Computed values

Within rev-vdW-DF2, the band of the O-H stretch of hydrogen-bonded OH bonded to Si (the 2nd highest in wavenumber of 3 such; one mode per cell) at the reacting site after the step O-H* + SiMe3(OEt) → O-SiMe2(OEt)* + CH4 on amorphous SiO2 with 4.1 OH per nm² (1.5 nm² cell) (remark: not checked against measurements; one small patch, and a learned potential made the glass; the product may have lower forms) is found to have an infrared intensity per cell for polarization perpendicular to the surface of 0.6 km/mol.